Ge2Si in I41/amd was studied in PET-OMAD-S (machine-learned potential) (remark: without LO-TO splitting), where its highest phonon wavenumber at q = 0 (without LO–TO splitting) equals 392 1/cm. TiN (with the lattice vectors of TiC) was studied in optB88-vdW, where its electronic density of states near the Fermi level (within about 0.2 eV) equals 0.473 states/eV per atom and its average Fermi velocity equals 6.415 10⁵ m/s. Ge$_5$Si in P3m1, No. 156 (biaxial ε$_∥$ = +0.75%, (11$\bar{2}$0) plane) was studied in GFN1-xTB (tight binding), where its calculated band gap equals 0.2 eV. MgO (shear strain of +4.5% between the [001] and [110] directions) was studied in rigid-ion Morse (force field), where its total energy per atom referenced to zero strain equals 6.333 meV per atom and its shearing stress equals 4.735 GPa.